Calculated properties

- LuIn6GaN8 in P3m1: r²SCAN calculated electronic band gap 0.5 eV